DFT (r2SCAN) predicts that AgCrO4Rb in P1, triclinic has a formation energy of -1.6 eV per atom.
DFT (r2SCAN) predicts that SrZn(CO3)2 in R-3 has a net magnetic moment of 0.0 μB per atom.
r2SCAN+rVV10 predicts that CrO5S in C2/c, monoclinic has a volume of 11 Å³ per atom.
DFT (LDA) predicts that CrNbN in P4/nmm has a formation energy of -1.0 eV per atom.
r2SCAN+rVV10 gives F2NeOV in P4mm, tetragonal a theoretical band gap of 1.3 eV.
DFT (r2SCAN) gives O2PtRb2 in Immm, orthorhombic a density of 7.27 g/cm³, an energy above competing phases of 19 meV/atom and a cohesive energy of 3.72 eV/atom.
DFT (r2SCAN) predicts that MgPtGe2 in Cmcm (no spin) has a density of 8.66 g/cm³, a cohesive energy of 4.19 eV/atom and a states at Fermi level of 0.262 per eV per atom.
DFT (r2SCAN) gives Rh2ZnSi in Fm-3m a density of 9.71 g/cm³, an energy above competing phases of 38 meV/atom, a cohesive energy of 4.95 eV/atom and a states at Fermi level of 0.32 per eV per atom.
r2SCAN+rVV10 gives ordered HgI0.5Cl0.5 in P3m1, trigonal a density of 7.28 g/cm³, an energy above competing phases of 88 meV/atom and a cohesive energy of 1.49 eV/atom.
DFT (r2SCAN) predicts that CuPtTi2 in I4/mmm, tetragonal has a density of 9.95 g/cm³, an energy above competing phases of 67 meV/atom, a cohesive energy of 5.27 eV/atom and a states at Fermi level of 0.86 per eV per atom.
DFT (r2SCAN) gives ScWBe2B2 in P-3m1 a shear modulus of 184.9 GPa and a Young's modulus of 420 GPa.
DFT (r2SCAN) gives S12Sb4Si3 in R3, rhombohedral a formation energy of -0.4 eV per atom.